DFT results

We ran r2SCAN+rVV10 on tetragonal YSi2(001)/α-CaF2(110), coincidence cell 2 and found that its minimum interfacial distance is 2.15 Å and its interface dipole is 1.51 eV.
We ran r2SCAN+rVV10 with HSE06 band edges on the cubic GaAs(110)/cubic SiGe(110) interface, coincidence cell 2 and found that its valence band offset E_v(GaAs) − E_v(SiGe) is -0.292 eV and its conduction band offset E_c(GaAs) − E_c(SiGe) is 0.00533 eV.
We ran r2SCAN+rVV10 on 3C-Ag(111)/cubic BeSe(111)A, coincidence cell 3 and found that its minimum interfacial distance is 2.66 Å and its interface dipole is 0.658 eV.
When monoclinic CaGa4O7(110) contacted by orthorhombic PtSi(101) is calculated with r2SCAN+rVV10 with HSE06 band edges (remark: this method failed a lab check: a barrier's change between two metals on one substrate), the Schottky barrier Φ_n is 0.881 eV and the Schottky barrier Φ_p is 3.60 eV.